- InAu2Bi (Pm), neutral In vacancy, 24-atom cell: r2SCAN density of states within about 0.4 eV of the Fermi level 0.400 states/eV per atom
- Y2IrRh3Ge4 (P-4m2, no. 115), neutral iridium self-interstitial, 30-atom host supercell: HSE12s density of states within about 0.4 eV of the Fermi level 0.301 states/eV per atom
- SnS2 (Fd-3m): LAK calculated band gap 1.85 eV [expt.: SnS2 (P-3m1): band gap 2.31 eV]
- PdAg (P-6m2, no. 187): OFR2 energy of formation -0.05 eV per atom
- ScInGaCrO6 (R3): HSE06 bulk modulus 208 GPa
- ordered In0.125Ga0.875P0.875As0.125 (Cm, no. 8), neutral gallium antisite on the phosphorus site (site 1 of 4), 32-site supercell, all Δμ = 0 relative to the elemental phases: PET-OMat-S (machine-learned potential) defect formation energy 2.31 eV
- Lu6PS4 (Cmcm, no. 63): HSE06 volume 20.4 Å³ per atom
- TaMo3Se7Te (P1, no. 1), antimony substitutional on selenium (site 1 of 7), 1 out of 14: GAM density of states within about 0.4 eV of the Fermi level 0.506 states/eV per atom
- Ag3AsO4 (P-43n, no. 218), tungsten substitutional on arsenic, 1 out of 4: r2SCAN (remark: doubtful) substitution energy -2.62 eV
- ScPt4Al3 (R-3m, no. 166): r2SCAN lattice constant a 4.279 Å, lattice constant c 23.68 Å, density 12.02 g/cm³, mean distance to the nearest neighbour 2.561 Å, shortest distance between two atoms 2.453 Å
- RbCl (R3m, no. 160), bromine substitutional on chlorine (site 2 of 2), 1 out of 14: PBEsol substitution energy 0.31 eV
- ordered In0.5Ga0.5Se (Pmma, no. 51): B1WC calculated widest gap near the Fermi level 1.443 eV, calculated gap between filled and empty levels 1.443 eV